Simulation summary

compound, space group, theory, result
LaNi3Pd2, "P6/mmm, #191", r2SCAN meta-GGA, Bader partial charge averaged over La sites 1.58 e; Bader partial charge averaged over Ni sites -0.13 e; Bader partial charge averaged over Pd sites -0.59 e
La3Ni2Ga7, "R-3m, #166", r2SCAN meta-GGA, dNN(Ni–Ga) 2.44 angstrom; smallest gallium–gallium separation d_min 2.68 angstrom; dNN(La–Ni) 3.19 angstrom; dNN(La–Ga) 3.23 angstrom
Rb2CuCl3, "Pnma, #62", r2SCAN+rVV10, G 11.5 GPa; Young's modulus E 29.6 GPa; negative ratio of transverse to axial strain 0.29; mass per unit volume 3.42 g cm⁻³; K 23.5 GPa; universal elastic anisotropy index 0.32
SrPdGa2, "R-3m, #166", r2SCAN meta-GGA, plasma energy 5.20 eV; rms electron group velocity at EF 6.57 ×10⁵ m/s; ρλ 13.4 ×10⁻¹⁶ Ω m²; minimum plasma frequency 2.63 eV; Drude plasma energy (maximum over directions) 6.09 eV; resistivity scaling figure of merit ρλ for the best axis 10.3 ×10⁻¹⁶ Ω m²
germanium(II) fluoride (GeF2), "Pnma, #62", r2SCAN+rVV10, pressure coefficient of the band gap dE_g/dP 7.0 meV/GPa; calculated slope of Eg versus the natural logarithm of volume -0.13 eV; calculated derivative of the smallest direct gap with respect to ln V -0.24 eV; K 19.1 GPa
ordered VBr2.5Cl0.5, "P1, #1", r2SCAN+U+rVV10, effective electron mass at 5° to the [011] direction 6.3 m0; effective electron mass at 5° to the [01−1] direction 12 m0
La2OSeF2, "R-3m, #166", r2SCAN meta-GGA, hole effective mass mh* in the (001) plane 1.1 m0
FrCrN2, "Fd-3m, #227", r2SCAN meta-GGA, magnetic transition temperature (MFA) 1590 K; Curie-Weiss temperature θCW 1590 K